Within r²SCAN+rVV10, Mn(EtCp)2 adsorbed on bare Cu(111) (molecular adsorbate, areal density 0.67 nm⁻²) is found to have a smallest interatomic distance between non-bonded adsorbate H and surface Cu atoms of 2.49 Å and a largest Mn-C bond length change, adsorbed minus free molecule of 0.011 Å.